Simulation summary

| Crystal | Symmetry | System | Method | Remark | Result |
|---|---|---|---|---|---|
| a-Si₃N₄ slab terminated by NH₂ (4.3 nm⁻²) and NH (4.3 nm⁻²) | - | reaction N-H* + MoCl5 → N-MoCl4* + HCl at a full inhibitor layer of 1,2-ethanedithiol (bound by ethanedithiol + NH2* → C2H5S2* + NH3; 3.4 per nm²), less one molecule per cell,, 1.16 nm² cell | HSE06-D3(BJ)//r²SCAN+rVV10 | not checked against measurements; an unconfirmed saddle; its edge-sharing tetrahedra may be unusually reactive; one patch of a glass that a learned potential made; the reference layer relaxed to a lower form; the slab has a lower form | TS energy relative to separated reactants -0.12 eV; activation energy from the adsorbed state 1.31 eV; change in transition-state energy due to the inhibitor (inhibited − uninhibited, most favorable site on each) 1.15 eV |
| CH₃NH₂* → CH₃* + NH₂* on TiSi₂(021) (C49, Si-term., a < c < b) | - | - | optB88-vdW//rev-vdW-DF2 | the same calculation in rev-vdW-DF2 missed its lab check | activation barrier relative to the adsorbed reactant 1.41 eV; transition-state energy relative to the gas-phase reactant 0.41 eV |
| gas-phase reaction WO2(NEtMe)2 → WO2(NEtMe) + NEtMe | - | - | a collision-limit estimate on ωB97M-V//PBE0-D3(BJ) | not checked against measurements | log10 k∞ (s⁻¹), upper bound, 200 °C -19.1; log10 k∞ (s⁻¹), upper bound, 300 °C -12.2; log10 k∞ (s⁻¹), upper bound, 400 °C -7.4 |
| MoP | P-6m2 | - | PBEsol on rescaled r²SCAN geometries | not checked against measurements | bulk ballistic G/A along [101̄0] (T = 300 K) 0.620 ×10¹⁵ S/m² |
| Au | Fm-3m | free-standing 1.31 nm diameter [111] nanowire, 55 atoms per repeat | r2SCAN | - | N(EF) 0.489 states/(eV atom) |
| gaseous W(NH2)3 | - | name: triamidotungsten | ωB97M-V//ωB97X-D3(BJ) | - | spin multiplicity of the ground state 4 |
| Si dangling-bond defect (nearest neighbors: two O, one Si) near the Si₀.₇₅Ge₀.₂₅(110)/SiO₂ interface with the Si₀.₇₅Ge₀.₂₅ epitaxially strained to Si | - | 1.4 Å into the amorphous SiO2 from interface 1, total charge 0, reaction: Si-H + H2O → Si-OH + H2 | HISS | one path at one site in one model; the products have a lower arrangement; not checked against measurements | final-state energy relative to the isolated neutral passivated site and gas-phase H₂O -0.38 eV |
| the gas-phase ion-pair formation e⁻ + ZnCl(StBu) → Zn(StBu)⁺ + Cl⁻ + e⁻ | - | - | PBE0-D3(BJ)//ωB97X-D3(BJ) | not checked against measurements | thermodynamic threshold energy at 0 K 8.42 eV |
| step in which adsorbed CH₃CNCH and adsorbed O react to give adsorbed CH₂CNCH and adsorbed OH on Ir(111) | - | - | harmonic transition-state theory on r²SCAN+rVV10//rev-vdW-DF2 | the same calculation in rev-vdW-DF2 missed its lab check on barriers | log10(kf/s⁻¹) at 200 °C, per site at unit coverages 1.8; log10(kf/s⁻¹) at 300 °C, per site at unit coverages 3.7; log10(kf/s⁻¹) at 400 °C, per site at unit coverages 5.1; log10 of the reverse reaction rate per site in s⁻¹ at unit coverages and 300 °C 5.4 |
| the reaction Rh(CH2CHCH2)* + H* → Rh* + CH3CHCH2* on Al/Rh-terminated RhAl(110) | - | - | optB88-vdW//rev-vdW-DF2 | the same calculation in rev-vdW-DF2 missed its lab check; the saddle is only one stage's, and another may be higher; DFT didn't follow the whole path | activation barrier from reactants adsorbed at infinite separation 0.67 eV |
| C_i at the 52.2° Σ75 (3 4̄ 0)/(2 1̄1 10) asymmetric GB in RuAl (CsCl type) | - | site ranked 65 of 125 from the most stable by a learned potential, 0.75 solute atoms per nm² | r2SCAN | not checked against measurements | segregation energy (segregated site minus most favorable site in bulk RuAl) 0.23 eV |
| bixbyite In2O3 | Ia-3 | Ga on In's site, S6-symmetric In site, neutral, 1e20 defects/cm³ | r²SCAN + T-matrix and Boltzmann transport | this method missed its lab check | drop in κ_lat at T = 300 K 2.9 %; excess thermal resistivity at 300 K 2.2 m K/kW |
| aluminum arsenide | - | V_Al, in its lowest form at each charge | HSE06 | the spin is unsure; not checked against measurements | formation energy change ΔE_form of the defect in charge state 0 for a -1.5% hydrostatic change in cell volume -48 meV; formation energy change ΔE_form of the defect in charge state 0 for a +1.5% hydrostatic change in cell volume 25 meV; ΔEf at -2% biaxial strain in the (001) plane, lowest-energy defect orientation, q = 0 -106 meV; ΔEf at +2% biaxial strain in the (001) plane, lowest-energy defect orientation, q = 0 0 meV; formation energy at -1% strain under [110] uniaxial stress relative to the unstrained crystal, charge state 0, energetically most favourable orientation -20 meV; formation energy at +1% strain under [110] uniaxial stress relative to the unstrained crystal, charge state 0, energetically most favourable orientation 6 meV |
| bare amorphous InGaZnO4 | - | Cl atom (bonded to Si; Cl-Si 2.08 Å) of intact adsorbed SiCl4, coverage 0.86 per nm² | r²SCAN ΔSCF on r²SCAN+rVV10 geometries | its lab check passed, but had no case like this; one small patch, and a learned potential made the glass; at best metastable, as a reacted form is lower | Cl 2p3/2 XPS binding energy referred to the vacuum level of the surface before adsorption and calibrated to a single measured peak 204.72 eV |
| gas-phase reaction TiEt4 + NH3 → TiEt3(NH2) + C2H6 | - | - | transition-state theory on CCSD(T)//PBE0-D3(BJ) | not checked against measurements; the barrier from the reactants' complex may be much higher | log10(k_obs/s⁻¹) under pseudo-first-order conditions, 100 Pa co-reactant, 200 °C -3.7; log10(k_obs/s⁻¹) under pseudo-first-order conditions, 100 Pa co-reactant, 300 °C -2.8; log10(k_obs/s⁻¹) under pseudo-first-order conditions, 100 Pa co-reactant, 400 °C -2.1 |
| H-terminated Si₀.₅Ge₀.₅(100)-(2×1) (one H per dimer atom) | - | intact adsorbed HfCl4, coverage 0.82 per nm² | r²SCAN on r²SCAN+rVV10 geometries | one random arrangement of the alloy | adsorbate-induced vacuum level shift relative to the adsorbate-free surface 0.42 eV |